Simulation summary

When perovskite BaTiO<sub>3</sub> with 4 Ba replaced by Y and 4 Ti by Al in a supercell of 8 formula units (one SQS supercell relaxed to zero stress, P1 symmetry) is calculated with r²SCAN+rVV10 (remark: not checked against measurements), the relative contribution of O orbitals to the VB edge is 0.94, the normalized projection of the CBM onto Ti atoms is 0.88 and the normalized projection of the CBM onto O atoms is 0.09.
When Be-doped rock-salt SrO (4 Be replacing Sr in 16 formula units) (one SQS supercell relaxed to zero stress, P1 symmetry) is calculated with r²SCAN+rVV10 (remark: not checked against measurements), the relative contribution of O orbitals to the VB edge is 0.91, the relative contribution of Sr orbitals to the VB edge is 0.08, the normalized projection of the CBM onto Sr atoms is 0.63, the normalized projection of the CBM onto O atoms is 0.30 and the normalized projection of the CBM onto Be atoms is 0.07.
When perovskite SrZrO3 with 1 In for Zr and 1 Nb for Zr in 8 formula units (lowest arrangement found, stress-free, space group P-1) is calculated with r²SCAN+rVV10 (remark: not checked against measurements), the relative contribution of O orbitals to the VB edge is 0.86, the relative contribution of In orbitals to the VB edge is 0.10, the normalized projection of the CBM onto Nb atoms is 0.55, the normalized projection of the CBM onto Zr atoms is 0.30 and the normalized projection of the CBM onto O atoms is 0.12.